Calculations on the tetragonal W5Si3 (110) surface with r2SCAN+rVV10 yield a work function Φ of 4.87 eV.
With r²SCAN, we obtain for the Cu7Au3 (510) surface (C2/m) a work function Φ of 4.90 eV.
Calculations on the (211) surface of DyTl (Pm-3m) with r²SCAN yield a work function Φ of 3.31 eV.
Calculations on the Ir3Zn5 (221) surface (Cmmm) with r²SCAN yield a work function Φ of 4.89 eV.
Calculations on the (100) surface of Pd2Si (I4/mmm) with r²SCAN yield a work function Φ of 4.83 eV. When Pd2Si (P-62m) is measured, the work function is 5.1 eV (approximate mid-value of reported values).
With RPBE, we obtain for the Pd3Ge (301) surface (I4/mcm) a work function Φ of 4.39 eV.
With r2SCAN+rVV10, we obtain for the Ag3GeTe4 (102) surface (I-42m) a work function Φ of 5.09 eV.
Calculations on the Sc2OsCd (331) surface (Fm-3m) with r²SCAN yield a work function Φ of 3.69 eV.